At the r2SCAN+rVV10 level, a (110) film of HfAl (about 12 Å thick, with Ta for the outermost Hf) shows a workfunction of 3.92 eV.
According to PBEsol, the (110) face of pyrite palladium pernitride (Pa$\bar{3}$) (6.9 Å film) (remark: doubtful: a label or description may not fit the structure that was computed) has a workfunction of 4.83 eV.
According to HSE06, the (10$\bar{1}$0) face of ordered W$_{1.5}$Mo$_{1.5}$Al (R32) (10.1 Å film) has a workfunction of 4.38 eV.
At the PBEsol level, a (001) slab of Ti$_{4}$CSb$_{2}$ (about 14 Å thick (on the ordered crystal's own axes), with Hf for the outermost Ti) shows a workfunction of 3.61 eV.
According to LDA, the (100) face of V$_{3}$C (vanadium carbide) (Pmmn) (4.1 Å film) has a workfunction of 4.79 eV.
According to vdW-DF2, the (100) face of Lu-Zn-Sn compound LuZnSn$_{2}$ (P4/nmm) (8.5 Å film) has a workfunction of 4.24 eV.
At the PBEsol level, a (11$\bar{2}$0) slab of V$_{3}$PO$_{7}$ (about 8 Å thick (on the ordered crystal's own axes), with Mn for the outermost V) shows a workfunction of 4.25 eV.
At the PBEsol level, the (110) face of Nb-W-Mo compound NbW$_{2}$Mo (F$\bar{4}$3m) (6.7 Å film) shows a workfunction of 4.78 eV.
At the LDA level, the (100) surface of Sn4PSe3 (I4/mmm) (8.7 Å film) shows a workfunction of 4.50 eV.
At the HISS level, the (100) face of ZrWCoSi$_{2}$ (zirconium tungsten cobalt silicide) (I$\bar{4}$m2) (7.5 Å film) (remark: doubtful) shows a workfunction of 4.42 eV.
According to BEEF-vdW, the (100) face of Ti-Co compound Ti$_{2}$Co (I4/mmm) (11.8 Å film) has a workfunction of 3.91 eV.
At the r2SCAN+D3(BJ) level, a sheet of Ta7Se12 (C2/m) (1 layer) shows a workfunction of 5.50 eV.
At the PBEsol level, the (101) face of Sr-Sc-In compound SrSc$_{2}$In$_{3}$ (P4/mmm) (3.5 Å film) shows a workfunction of 3.40 eV.
At the N12 level, the (100) face of Ca-La-Ni compound CaLa$_{2}$Ni$_{2}$ (Cmmm) (8.3 Å film) shows a workfunction of 2.00 eV.
According to LDA, the (10-10) surface of Zr3RuRh2 (P-3m1) (11.9 Å film) has a workfunction of 3.94 eV.
At the HSE06 level, the (10$\bar{1}$0) face of Eu$_{2}$PBr (R$\bar{3}$m) (7.3 Å film) shows a workfunction of 2.85 eV.
According to PBEsol, the (10$\bar{1}$1) face of V-Ru compound V$_{2}$Ru (P$\bar{3}$m1) (10.7 Å film) has a workfunction of 4.03 eV.
According to BLYP, the (101) face of YPdAs$_{2}$ (yttrium palladium arsenide) (P4/nmm) (11.1 Å film) has a workfunction of 4.16 eV.
According to BEEF-vdW, a (110) slab of Mg-Ag-Cu compound MgAg$_{2}$Cu (about 11 Å thick, with Li for the outermost Ag) has a workfunction of 3.82 eV.
At the PBEsol level, the (10-10) surface of Li2NbF6 (P-31m) (17.1 Å film) (remark: doubtful: a missing or small moment may come from starting with too little spin, or none) shows a workfunction of 2.85 eV.
According to PBEsol, the (100) face of SnTe$_{5}$ (tin telluride) (P2/m) (11.0 Å film) has a workfunction of 5.01 eV.
According to PBEsol, the (11$\bar{2}$0) face of Mn-Fe-Ni compound MnFe$_{2}$Ni (P$\bar{6}$m2) (6.1 Å film) (remark: doubtful) has a workfunction of 4.29 eV.
At the r2SCAN level, the (010) face of Ba-In compound BaIn (Cmcm) (6.2 Å film) shows a workfunction of 2.01 eV.
According to PBEsol, the (100) surface of CaRh2GaGe (I4mm) (10.4 Å film) has a workfunction of 4.14 eV.
At the r2SCAN level, a (11$\bar{2}$0) slab of Y$_{3}$C$_{2}$ (yttrium carbide) (about 7 Å thick, with Sc for the outermost Y) shows a workfunction of 2.77 eV.
According to vdW-DF-C09, the (10$\bar{1}$0) face of Ca-Hf-Ir compound Ca$_{2}$HfIr$_{3}$ (P6$_{3}$/mmc) (9.8 Å film) has a workfunction of 2.62 eV.
At the PBEsol level, the (010) face of La-Cu-Sn compound La$_{2}$CuSn$_{6}$ (Amm2) (6.7 Å film) shows a workfunction of 3.99 eV.
According to r2SCAN+D3(BJ), the (10$\bar{1}$0) face of Th-Ir-Al compound ThIrAl (P$\bar{6}$2m) (12.3 Å film) has a workfunction of 2.83 eV.
According to rVV10, an isolated sheet of Hf$_{2}$Sn$_{3}$Se$_{10}$ (hafnium tin selenide) (C2/m) (2 layers) has a workfunction of 6.02 eV.
According to vdW-DF2, the (11$\bar{2}$0) face of iridium trioxide (IrO$_{3}$) (R$\bar{3}$c) (9.6 Å film) has a workfunction of 6.68 eV.
At the BEEF-vdW level, the (010) face of URuB$_{4}$ (uranium ruthenium boride) (Cmmm) (14.0 Å film) shows a workfunction of 3.49 eV.
At the r2SCAN+SOC level, the (100) face of Sr$_{4}$Sb$_{2}$N (I4/mmm) (7.5 Å film) shows a workfunction of 3.18 eV.